r²SCAN+U run on CaLaNiFeO6 in Pc finished: rms displacement along one axis at 298 K (Ca) = 0.085 Å, rms displacement along one axis at 298 K (La) = 0.071 Å, rms displacement along one axis at 298 K (Ni) = 0.058 Å, rms displacement along one axis at 298 K (Fe) = 0.056 Å, rms displacement along one axis at 298 K (O) = 0.084 Å